First-principles data

- MgCdTe<sub>2</sub> in I-42d, Al incorporated on the Mg sublattice (AlMg): r2SCAN+rVV10 with HSE06 band edges transition level above valence band (+1/0) 2.42 eV, transition level below conduction band (+1/0) 0.03 eV